Calculated properties

Formula	Space group	Method	Remark	Energy of mixing from SrZrO3 and SrPbO3 in the Pnma structure [meV/atom]
Sr4Zr3PbO12	#2	rSCAN	doubtful: it includes the strain energy of another functional's geometry	0.893